amorphous hydrogenated silicon carbonitride (a-SiCN:H) containing 39 at.% hydrogen (Si$_{36}$N$_{22}$C$_{28}$H$_{54}$ model), reaction Si-N + NH3 → Si-NH2 + H-N of one molecule with one Si-N bond, one representative 1.72 Å bond, attacked Si coordinated by 2 N and 2 C, leaving N by 3 Si at 113° and 121° to that bond | rev-vdW-DF2 on r2SCAN+rVV10 geometries (remark: the same calculation in r2SCAN+rVV10 missed its lab check on reaction energies; the glass is a bond-switching model; other bonds change too; the attacked bond doesn't fully break) | reaction energy relative to the gas-phase molecule and the pristine glass (negative = exothermic): 1.45 eV
Ag-doped Σ9 (114)[1$\bar{1}$0] symmetric tilt grain boundary of fcc Cu, solute coverage of one atom per 1.08 nm² | DFT (r2SCAN) (remark: not checked against measurements) | energy change on moving the solute from a substitutional site in bulk Cu to its most stable site on either fracture surface: -0.77 eV
amorphous oxide with a metal composition of In:Ga:Zn = 1:1:2, O atom (bonded to 1 Ga and 2 Zn; to 1 In, 1 Ga and 2 Zn without the defect; 3.55 Å from the defect) at interstitial H (charge -1; as a hydroxyl; nearest metals Zn at 2.4 Å, Ga at 2.6 Å, Ga at 2.7 Å, Zn at 3.0 Å and Ga at 3.0 Å) | HSE06 on r2SCAN geometries (remark: such values missed their lab check; a learned potential made the glass; metals trap two of the electrons, and in HSE06 such forms are almost never as stable as charge +1) | ¹⁷O NMR quadrupolar coupling parameter C_Q: 3.75 MHz
hydroxylated HfO$_{2}$ (monoclinic) ($\bar{1}$11), 2.3 terminal + 2.3 bridging OH/nm^2, reaction O-H* + O-HfI3* → (O)2HfI2* + HI (later ligand exchange; following O-H* + HfI4 → O-HfI3* + HI; the grafted Hf is bonded to two O and one OH of the surface), 1.31 nm² simulation cell | r2SCAN+rVV10 (remark: not checked against measurements) | E$_{rxn}$ to fully separated products: 1.94 eV | reaction energy to the separated products at the best site found: 1.83 eV | ΔE(ads. products), pre-desorption reaction energy: 1.09 eV | desorption energy of the gaseous product: 0.85 eV